DFT results

Compound  Case  Method  Remark  ¹⁷O isotropic hyperfine coupling constant [MHz]  ¹⁷O HFC tensor principal value of least magnitude [MHz]  ¹⁷O hyperfine coupling A$_{yy}$ (intermediate-magnitude principal value) [MHz]  ¹⁷O hyperfine coupling A$_{zz}$ (largest-magnitude principal value) [MHz]
amorphous mixed oxide of indium, gallium and zinc in the atomic proportions 2:3:1  O atom (neighbours Ga at 1.87 Å (which has 4 O), In at 2.09 Å (4 O), In at 2.15 Å (5 O); 2.56 Å from the defect) at an O vacancy with one H 3.0 Å away (charge 0; as H on metal; the missing O was bonded to 2 In, 1 Ga and 1 Zn; the metals nearest to the vacant site are In at 1.9 Å, In at 2.0 Å, In at 2.6 Å, In at 2.9 Å and In at 3.4 Å)  r2SCAN meta-GGA  not checked against measurements; a learned potential made the glass; the structure isn't a minimum in HSE06; this form is never the stable one in HSE06  -62.8  -48.6  -48.8  -91.0